AuUSe (P4/nmm) | DFT-PBE | largest local moment 2.41 Bohr magnetons | volume magnetization μ_0M 0.51 T | abs(P(E_F)) 85 % | lowest energy among non-FM spin configurations, referenced to FM 47 meV per magnetic atom
Co₆Fe₃Ge₃O₁₆ (P1, No. 1) | DFT (r2SCAN) | largest local moment 3.74 Bohr magnetons | volume magnetization μ_0M 0.00 T | lowest energy among non-FM spin configurations, referenced to FM -38.7 meV per magnetic atom
Cs₂MoICl₅ (C2/m, No. 12) | r²SCAN+U+rVV10 | largest local moment 2.03 Bohr magnetons | volume magnetization μ_0M 0.00 T | lowest energy among non-FM spin configurations, referenced to FM -7 meV per magnetic atom
Cs₄IrO₄ (C2/m, No. 12) | DFT (r2SCAN) | largest local moment 1.17 Bohr magnetons | volume magnetization μ_0M 0.00 T